Calculated properties

monoclinic Ga2O3, In_{Ga}–Li_{i}, charge +1, on the Ga site with 6 O at 1.94 to 2.07 Å, atom: O with 1 Li at 1.81 Å, 2 Ga at 1.86 to 2.02 Å and 1 In at 2.12 Å, 1.8 Å from the defect | HSE06 ΔSCF on r2SCAN geometries (remark: such values missed their lab check) | O 1s XPS chemical shift vs. the equivalent site in the defect-free crystal 0.53 eV | O 1s XPS chemical shift vs. the mean of all oxygen sites in the defect-free crystal 0.29 eV
bare (110)-oriented Mo, band of the antisymmetric C-H stretch of CH3 bonded to In (2 modes per cell) at the reacting site after the step InMe3 → InMe2* + Me*, simulation cell of 1.1 nm² | r2SCAN+rVV10 (remark: such values missed their lab check in r2SCAN+rVV10; the product may have lower forms) | ω_harm (intensity-weighted mean) 3126 cm^-1 | Morse estimate of the anharmonic vibrational wave number 2997 cm^-1 | harmonic frequency of the deuterated isotopologue (D replacing H) 2315 cm^-1
additional S atom in a-Ta2N, averaged over supercells, no ZPE correction | PBEsol on rescaled r2SCAN geometries (remark: not checked against measurements; an unconverged hop may be higher; for H in metallic glasses such barriers are mostly above the measured ones; a learned potential made the glass) | per-atom permeation barrier with respect to gaseous triplet S2 0.69 eV
bare Ta(110), reaction CoCp(CO)2 → Co(C5H5)(CO)* + CO* (dissociative adsorption), 1.23 nm² cell | RPBE//r2SCAN+rVV10 (remark: not checked against measurements) | binding energy before reaction (negative if bound) -3.75 eV | overall reaction energy, from the separated reactants to the product -3.45 eV | product energy referenced to the separated reactants, at the energetically preferred site found -3.94 eV
amorphous Ga-Zn oxide (Ga:Zn = 2:1), Zn atom (bonded to 4 O; 3.96 Å from the defect) at an O vacancy holding one H (charge -1; as H on metal; the missing O was bonded to 2 Ga and 1 Zn; nearest metals Ga at 1.4 Å, Zn at 1.8 Å, Ga at 2.2 Å, Ga at 3.1 Å and Ga at 3.2 Å) | r2SCAN meta-GGA (remark: such values missed their lab check; a learned potential made the glass; metals trap two of the electrons) | C_Q (e²qQ/h) of ⁶⁷Zn 14.4 MHz | EFG asymmetry parameter η 0.69
monoclinic HfO2, Al_{Hf}–Lu_{Hf}, charge -1, spin 1/2, about C1 symmetry, nucleus: Lu with 7 O at 2.13 to 2.57 Å, part of the defect, 2.57 Å from the atom with the most spin | PBEsol on HSE06 geometries (remark: this charge is never the stable one; the isotropic part lacks core polarization) | isotropic hyperfine constant a_iso of lutetium-175 38.4 MHz | anisotropic ¹⁷⁵Lu hyperfine constant b (A∥ = a + 2b) 10.8 MHz
second transition state in the aqueous cleavage of the Si-O bond of Si(OH)2-O in the ring Si(OH)2O(SiH2O) (a cluster model of strained SiO2) by water (helped by NH3), 3 further explicit waters, etchant at 1 mol/L, associative path; at this point: Si-O breaks | ωB97M-V/SMD//B3LYP-D4 | Wiberg bond order between the central Si and the leaving O 0.33 | central Si atomic charge (IAO) 1.86 e | leaving-oxygen IAO charge -1.05 e
neutral aqueous hydrolysis of SiF3–OSi(OH)3 (a cluster mimicking SiO2) at the Si–O bond, 2 additional explicit water molecules, pure water, associative mechanism | PBE0-D3(BJ)/SMD//B3LYP-D4 (remark: this method missed its lab check) | Gibbs free energy of activation ΔG‡ at 25 °C for the greatest climb from the reactants or any previously reached minimum 34.6 kJ/mol | log10 of the pseudo-first-order Eyring rate constant per bond in s⁻¹ at 25 °C in pure water 6.7
reaction Ni(EtCp)2* → Ni(EtCp)* + (EtCp)* on Ni/Si-terminated NiSi(111) precovered with 1.3 (EtCp) per nm², A = 1.54 nm² | harmonic transition-state theory on optB88-vdW//rev-vdW-DF2 (remark: the same calculation in rev-vdW-DF2 missed its lab check on clean surfaces' barriers; any barrier to entering the layer is left out; DFT didn't follow the whole path) | log10 of the reactive uptake coefficient at 300 °C, excluding site blocking by the layer -0.2
hydroxylated hexagonal La2O3(0001) surface at a coverage of 10.0 OH nm⁻², surface O atom (bonded to 2 La, and to Zr of the adsorbate; 0.3 Å below the adsorbate-free surface's top heavy atom) beside the adsorbed product of the step O-H* + Zr(NMe2)4 → O-Zr(NMe2)3* + HNMe2, adsorption density 0.83 nm⁻² | PBEsol ΔSCF on r2SCAN+rVV10 geometries (remark: its lab check passed, but had no case like this; one of several forms of this termination; the surface is metastable, as it has a lower form; the substrate's O line converged slowly; the product may have lower forms; a little less sure, as it converged slowly) | ΔBE(O 1s) vs. the substrate peak 0.18 eV
the reaction Si2Cl6* → SiCl2SiCl3* + Cl* on Si-terminated Mo5Si3(110) | RPBE//rev-vdW-DF2 (remark: not checked against measurements) | reaction energy with each species adsorbed separately -0.73 eV
wurtzite AlN [P6_3mc], Ti_{Al}–H_{i}, charge -2, spin 1, about Cs symmetry, nucleus: Al with 4 N at 1.82 to 1.91 Å, 3.07 Å from the atom with the most spin, mean of 2 alike | PBEsol on HSE06 geometries | quadrupole coupling constant C_Q(²⁷Al) -4.04 MHz | Voronoi spin population of the atom 0.015 electrons
wurtzite GaN, Li_{Ga}–Sn_{Ga}, charge 0, spin 1/2, about C1 symmetry, nucleus: Sn with 4 N at 2.00 to 2.08 Å, part of the defect, 4.67 Å from the atom with the most spin | PBEsol on HSE06 geometries | Voronoi spin population of the atom 0.000 electrons
zircon (ZrSiO4), Mo_{Si} | DD-RSH-CAM (remark: less sure for a partly filled d or f shell; the carriers may be the host's own; a charge may not be stable) | E(1-/2-) - E_VBM 7.41 eV | E_CBM - E(1-/2-) 0.59 eV | E(2-/4-) - E_VBM 7.55 eV | E_CBM - E(2-/4-) 0.45 eV
diamond-cubic Ge [Fd-3m], B on Ge's site next to S on Ge's site, net spin 0 μB at charge +1 and 1 μB at charge 0 | r2SCAN + one-dimensional multiphonon theory with HSE06 coupling (remark: such values missed their lab check badly, and real capture can be far faster) | hole capture cross-section σ_p at 300 K via direct multiphonon emission, defect charge q = 0 before capture 3.1e-15 cm²
gas-phase dissociative electron attachment e⁻ + InMe3(OMe2) → InMe3⁻ + Me2O | CCSD(T)//ωB97X-D3(BJ) (remark: not checked against measurements) | thermochemical threshold E_th(0 K) 0.30 eV
Au [Fm-3m], V on Au's site at the 1/2⟨110⟩ 60° dislocation, Burgers vector 1/2⟨110⟩, line along ⟨110⟩, glide plane (111), one defect per 8.7 Å of line | RPBE on PBEsol geometries (remark: the same calculation in r2SCAN missed its lab check in other metals; only the best place tried, as it's hardly bound or is repelled) | defect–dislocation interaction energy, with attraction counted as positive -0.01 eV
OH/H-terminated Si(100)-(2×1) (one of each per dimer, all OH on the same side of the dimer row), C atom (in a molecule with no bond to the surface; bonded to O and 2 C) of intact adsorbed acetone, adsorption density 0.85 nm⁻² | HSE06 ΔSCF on r2SCAN+rVV10 geometries (remark: the surface is metastable, as it has a lower form; at best metastable, as a reacted form is lower; less sure, as electrons probably drifted into a level that the hole pulls down; a charge-transfer final state, so the main line may lie higher) | C 1s binding energy (referenced to the vacuum level of the adsorbate-free surface, calibrated to one measured line) 292.29 eV
amorphous In-Zn-O with In:Zn = 5:1, hydroxyl's H at interstitial H (charge -1; with two electrons trapped on metals) | LAK on r2SCAN geometries (remark: such values missed their lab check, which had only other elements; a learned potential made the glass; most sites may ionize in a larger cell; some sites aren't minima in HSE06; most sites include a lasting rearrangement of the glass; most sites are probably less stable than at charge +1) | magnitude of the ²H NQCC C_Q, 29-site average 0.212 MHz | minimum magnitude of the ²H quadrupolar coupling constant C_Q over 29 sites 0.096 MHz | largest absolute ²H quadrupole coupling constant C_Q among 29 sites 0.284 MHz | standard deviation (1σ) of the magnitude of the ²H quadrupolar coupling constant C_Q over 29 sites 0.054 MHz | ²H quadrupole coupling e²qQ/h (C_Q), average magnitude over the 7 sites with the H-bearing O bonded to 2 In and 1 Zn 0.199 MHz | ²H NQCC magnitude abs(C_Q), averaged over the 12 sites where its O is bonded to 3 In 0.225 MHz
MgZnSe2 [P-4m2], Ir on Mg's site, an ordered alloy | r2SCAN+rVV10 with HSE06 band edges (remark: spin-orbit coupling matters here, and is left out; less sure for a partly filled d or f shell; the host's gap may be too narrow) | E(2+/1+) - E_VBM 0.53 eV | E_CBM - E(2+/1+) 2.41 eV | E(1+/0) - E_VBM 1.12 eV | E_CBM - E(1+/0) 1.82 eV | E(0/1-) - E_VBM 2.50 eV | E_CBM - E(0/1-) 0.45 eV
the reaction Co(Me-amd)2* → Co(CH3NC(CH2)NCH3)(Me-amd)* + H* on Si-terminated CoSi2(111) precovered with 6.1 Co per nm², 1.49 nm² cell, Me-amd: N,N'-dimethylacetamidinate | optB88-vdW//rev-vdW-DF2 (remark: the same calculation in rev-vdW-DF2 missed its lab check on clean surfaces' barriers; the program warned about an electronic state) | reaction barrier measured from the adsorbed reactant 0.61 eV | transition-state energy referenced to the vapour-phase reactant -3.53 eV
RhCl(CO)2* → RhCl(CO)* + CO* on Rh(111) precovered with 11.9 Al atoms/nm², A = 1.01 nm² | rev-vdW-DF2 (remark: the search may have missed a lower arrangement of the layer) | r(Rh···C) of the scissile bond in the transition structure 2.60 angstrom | absolute value of the transition-state imaginary frequency, frozen slab 66 cm^-1 | net Bader charge of the adsorbate at the transition state -2.69 e | ZPE correction to E_a,fwd -0.04 eV
RuTi [Pm-3m], Sc diffusion via vacancies, starting from Sc_Ru + V_Ru, lowest-energy pair with Sc moved to the Ti site | optB86b-vdW on r2SCAN geometries (remark: the same calculation in r2SCAN missed its lab check; a structure wasn't relaxed in its final electronic state; may not be converged with the cell's size; an upper bound) | activation energy for diffusion with a frozen-in vacancy concentration 3.71 eV
amorphous In-Ga-Zn oxide (In:Ga:Zn = 5:1:3), O atom (bonded to 2 In and 2 Zn at 1.97 to 2.16 Å), defect-free, quenched sample 5 | r2SCAN with semicore states (remark: such values missed their lab check; a learned potential made the glass) | C_Q (e²qQ/h) of ¹⁷O -1.68 MHz
HF* → F* + H* on Al-terminated Al3Ti(110) with 15.0 F/nm² preadsorbed, A = 1.4 nm² | rev-vdW-DF2 (remark: the layer has a lower arrangement that the search missed; the barrier may be too high, as the path starts above the reactants' lowest state; the surface itself rearranges; counts from the reactant's rearranged layer; the top may be too high, as its layer is in a higher form than the reactant's; may include a further rebuilding of the surface; a lower path, on which other bonds change too, may exist; the saddle is mainly another motion than the bond's breaking) | r(F···H) of the scissile bond in the transition structure 1.01 angstrom | absolute value of the transition-state imaginary frequency, frozen slab 101 cm^-1 | net Bader charge of the adsorbate at the transition state -0.26 e | ZPE correction to E_a,fwd -0.04 eV
gaseous CHF2CHF2, name: 1,1,2,2-tetrafluoroethane | G0W0@ωB97X-D3(BJ)//ωB97X-D3(BJ) | binding energy of occupied level 1, counted from the highest, with levels of like energy grouped 13.2 eV | binding energy of occupied level 2, counted from the highest, with levels of like energy grouped 15.1 eV | binding energy of occupied level 3, counted from the highest, with levels of like energy grouped 15.4 eV | binding energy of occupied level 4, counted from the highest, with levels of like energy grouped 15.8 eV | binding energy of occupied level 5, counted from the highest, with levels of like energy grouped 15.9 eV | binding energy of occupied level 6, counted from the highest, with levels of like energy grouped 16.4 eV
zincblende GaP, Zn_{i} migration, path: the lowest for long-range travel, charge 0 | r2SCAN meta-GGA (remark: a rival form or path lies close; not checked against measurements) | pressure derivative of the migration barrier, dE_m/dP -1.0 Å3 | strain derivative of the migration barrier for biaxial strain in the (001) plane (tensile positive), minimum over orientations -22 meV/% | biaxial strain sensitivity of the activation energy for migration, (001) plane, tension positive, signed maximum over orientations 63 meV/% | minimum strain derivative of the migration barrier over orientations, uniaxial stress along [110] (tensile strain positive) -13 meV/% | (∂E_m/∂ε)_max over orientations, uniaxial stress along [110], tension positive 52 meV/%
KNbO3(001) thin-film capacitor (polar tetragonal P4mm phase) with VN(001) electrodes at zero bias (short circuit), 17 cation planes thick, ending in KO, rock-salt VN strained to fit the film, started as one domain, polarity named as it started | r2SCAN+rVV10 (remark: not checked against measurements; the film split into two opposed domains, so its polarization and field are only means) | out-of-plane strain at the film centre with respect to bulk constrained to the same in-plane lattice -0.8 %
θ-Al2O3, Hf_{Al}–Mg_{Al}, ground-state configuration in each charge state | HSE06 hybrid DFT (remark: its two charges lie on unlike sites or axes; not checked against measurements) | E(0/1-) - E_VBM 6.16 eV | pressure coefficient of ε(0/-1) − E_V 8 meV/GPa | d[E_C − ε(0/-1)]/dP 38 meV/GPa
bare (0001)-oriented Ru, band of the C-O stretch of CO bonded to Ni and Ru (2 modes per cell) at the reacting site after the step Ni(CO)4 → Ni(CO)3* + CO*, simulation cell of 1.0 nm² | DFT (PBEsol) (remark: such values missed their lab check in r2SCAN+rVV10; the product may have lower forms) | ω_harm (intensity-weighted mean) 1873 cm^-1
splitting of surface-bound SiH3N(CH3)2 into adsorbed SiH2N(CH3)2 and one hydrogen adatom on the silicon-terminated (110) face of Mo3Si precovered with 16.3 oxygen atoms per square nanometer, A = 1.35 nm² | rev-vdW-DF2 (remark: this method missed its lab check on clean surfaces' barriers; the surface itself rearranges; the layer rearranges into a lower form than its reference; it may split as it lands; counts from the reactant's rearranged layer; the top may be too high, as its layer is in a higher form than the reactant's; the search may have missed a lower arrangement of the layer; may include a further rebuilding of the surface) | reaction barrier measured from the adsorbed reactant 1.34 eV
gaseous NHtBu, name: tert-butylaminyl radical | binary-encounter-Bethe (BEB) theory on G0W0 levels//ωB97X-D3(BJ) (remark: this method missed its lab check) | peak value of the total electron ionisation cross-section Q_ion 13.8 Å²